Computed values

Compound; Method; Remark; Step-edge diffusion barrier (hopping along the step's foot) [eV]
isolated Ti adatom at the B-type step (triangular microfacet) on Mg(0001); RPBE; "the same calculation in r2SCAN+rVV10 missed its lab check on barriers; the adatom is metastable, as it's lower once it enters or rearranges the surface"; 0.153